Computed values

Q: What does GGA-PBEsol give for MnCoGe (manganese cobalt germanide) in No. 107?
A: The bulk modulus is 163 GPa.

Task: estimate the rVV10 result for HfSnPt2S8 (hafnium tin platinum sulfide) in No. 10.
Answer: bulk modulus 47 GPa

Q: What does HSE give for BaMgAsH in No. 129?
A: The bulk modulus is 39 GPa.

Q: What does MACE-MPA-0 (machine-learned potential) give for Ta2W6NbCo in Amm2?
A: The bulk modulus is 284 GPa.

Q: What does GGA-PBEsol give for CsNa2PO4 in No. 121?
A: The bulk modulus is 49 GPa.

Task: estimate the PET-OMat-S (machine-learned potential) result for Rb3VSeTe3 in No. 160.
Answer: bulk modulus 12 GPa

Q: What does PET-MAD-S 1.6 (machine-learned potential) give for LiBGeS4 in No. 82?
A: The bulk modulus is 45 GPa.

Task: estimate the SevenNet-0 (machine-learned potential) result for the Fe-Co-Pt-Ni compound Fe3CoPtNi7 in No. 47.
Answer: bulk modulus 181 GPa

Q: What does GGA-PBEsol give for MgCoAl4O8 in F-43m?
A: The bulk modulus is 197 GPa.

Q: What does r²SCAN give for Cs2AuSb (cesium gold antimonide) in No. 63?
A: The bulk modulus is 14 GPa.

Task: estimate the PET-OMat-S (machine-learned potential) result for ZrHfSi (zirconium hafnium silicide) in No. 139.
Answer: bulk modulus 119 GPa

Q: What does HSE give for Li4RhAg3 in R-3m?
A: The bulk modulus is 54 GPa.

Q: What does LDA give for InMnGaF6 (indium manganese gallium fluoride) in No. 149?
A: The bulk modulus is 45 GPa.

Task: estimate the GGA-PBEsol result for Ru3GaC (ruthenium gallium carbide) in No. 221 (lattice parameters set to Co3GaC values).
Answer: bulk modulus 704 GPa

Task: estimate the GGA-PBEsol result for RbTl3I4 (rubidium thallium iodide) in No. 65.
Answer: bulk modulus 16 GPa

Task: estimate the GGA-PBEsol result for CrFe5Si2 (chromium iron silicide) in No. 139 (lattice parameters set to CrFe5Al2 values) (remark: doubtful).
Answer: bulk modulus 196 GPa